DFT results

DFT-r2SCAN run on antimony interstitial in amorphous Ru₇₂B₂₈, relaxed from the largest voids, mean over sites (remark: not checked against measurements; a learned potential made the glass; other atoms move most in some hops) finished: E_sol at the saddle point of the easiest hop, referenced to bulk Sb = 3.08 eV
DFT-HSE06 run on In dangling bond (backed by two P and one O) with Si in place of the In near the interface of Al2O3 on In-terminated InP(001), 0.4 Å into the InP from interface 1, the upper cation-terminated (001) face of InP against Al2O3 (remark: one site in one model; the defect moves or rebonds away from this site) finished: net spin moment of the cell at charge +2 = 0.00 Bohr magnetons, nearest-neighbour distance of the Si atom (Si–O), q = +2 = 1.585 Å, IAO charge on the silicon atom (q = +2) = 1.00 e